Computed values

Task: estimate the DFT (r2SCAN) result for CoNi₃Si₈ [Pm-3m, #221].
Answer: mean on site force constant (Co) 280 N/m, mean on site force constant (Ni) 227 N/m and mean on site force constant (Si) 186 N/m

Q: What does r2SCAN+rVV10 give for Sr2ZnBiN [P21/m]?
A: The mean on site force constant (Sr) is 78 N/m, the mean on site force constant (Zn) is 136 N/m, the mean on site force constant (Bi) is 93 N/m and the mean on site force constant (N) is 131 N/m.

Task: estimate the DFT (r2SCAN) result for NiCo5S8 [F-43m].
Answer: mean on site force constant (Ni) 142 N/m, mean on site force constant (Co) 210 N/m and mean on site force constant (S) 177 N/m

Q: What does DFT (r2SCAN) give for LiO₃ (lithium ozonide) [Imm2, #44]?
A: The mean on site force constant (Li) is 37 N/m and the mean on site force constant (O) is 290 N/m.

Q: What does DFT (r2SCAN) give for Ho₂Si₂O₇ [Pnma, #62]?
A: The mean on site force constant (Ho) is 229 N/m, the mean on site force constant (Si) is 754 N/m and the mean on site force constant (O) is 307 N/m.

Q: What does DFT (r2SCAN) give for KLi₆IrO₆ [R-3m, #166]?
A: The mean on site force constant (K) is 45 N/m, the mean on site force constant (Li) is 96 N/m, the mean on site force constant (Ir) is 647 N/m and the mean on site force constant (O) is 188 N/m.

Task: estimate the DFT (r2SCAN) result for LaAuO₂ [Immm, #71].
Answer: mean on site force constant (La) 185 N/m, mean on site force constant (Au) 197 N/m and mean on site force constant (O) 164 N/m

Task: estimate the r2SCAN+U result for BaSrFe₄O₈ [P-31m, #162].
Answer: mean on site force constant (Ba) 55 N/m, mean on site force constant (Sr) 115 N/m, mean on site force constant (Fe) 355 N/m and mean on site force constant (O) 200 N/m